DFT results

[DFT (r2SCAN)] As3P (Pmm2): reflectance (450 nm) = 59 %, reflectance (550 nm) = 57 %, reflectance (633 nm) = 56 %, reflectance (650 nm) = 56 %
[DFT (r2SCAN)] hexagonal Pd6Ga2Sb (P-62m, #189): reflectance (450 nm) = 54 %, reflectance (550 nm) = 57 %, reflectance (633 nm) = 54 %, reflectance (650 nm) = 54 %
[DFT (r2SCAN)] TbRuAsO (P4/nmm): reflectance (450 nm) = 40 %, reflectance (550 nm) = 48 %, reflectance (633 nm) = 44 %, reflectance (650 nm) = 43 %
[DFT (r2SCAN)] Y2FeZn (P4/mmm): reflectance (450 nm) = 41 %, reflectance (550 nm) = 37 %, reflectance (633 nm) = 41 %, reflectance (650 nm) = 42 %
[DFT (r2SCAN)] hexagonal Ti4InAsN2 (P-6m2, #187): reflectance (450 nm) = 52 %, reflectance (550 nm) = 51 %, reflectance (633 nm) = 54 %, reflectance (650 nm) = 54 %
[DFT (r2SCAN)] Ba2Pt6InGe (C2/m): reflectance (450 nm) = 53 %, reflectance (550 nm) = 51 %, reflectance (633 nm) = 52 %, reflectance (650 nm) = 52 %
[r2SCAN+rVV10] monoclinic La3IrBiO (P21/m, #11): reflectance (450 nm) = 41 %, reflectance (550 nm) = 46 %, reflectance (633 nm) = 41 %, reflectance (650 nm) = 40 %
[DFT (r2SCAN)] La2IrPd3Ge4 (P4mm): reflectance (450 nm) = 36 %, reflectance (550 nm) = 40 %, reflectance (633 nm) = 54 %, reflectance (650 nm) = 55 %
[DFT (r2SCAN)] tetragonal BaZn2Al2 (I4/mmm, #139): reflectance (450 nm) = 54 %, reflectance (550 nm) = 54 %, reflectance (633 nm) = 53 %, reflectance (650 nm) = 52 %
[DFT (r2SCAN)] La3AgAu3 (Imm2): reflectance (450 nm) = 46 %, reflectance (550 nm) = 52 %, reflectance (633 nm) = 62 %, reflectance (650 nm) = 63 %
[DFT (r2SCAN)] orthorhombic La5RhGa2 (Pbam, #55): reflectance (450 nm) = 53 %, reflectance (550 nm) = 57 %, reflectance (633 nm) = 57 %, reflectance (650 nm) = 57 %
[DFT (r2SCAN)] cubic BaPt4In (F-43m, #216): reflectance (450 nm) = 57 %, reflectance (550 nm) = 59 %, reflectance (633 nm) = 55 %, reflectance (650 nm) = 54 %